| compound | functional | result |
|---|---|---|
| P21/c SrNb2O6(011) grown on Cmcm BaZnOS(001), lattice match 2 | r2SCAN+rVV10 | ideal work of separation 0.681 J/m^2; shortest interatomic distance across the interface 2.62 Å; interface dipole barrier -0.362 eV |
| Fm-3m NaBr(110) on P2/c InTaO4(110) | r2SCAN+rVV10 with HSE06 band edges | valence-band edge of NaBr above that of InTaO4 0.728 eV; conduction-band edge of NaBr above that of InTaO4 0.707 eV |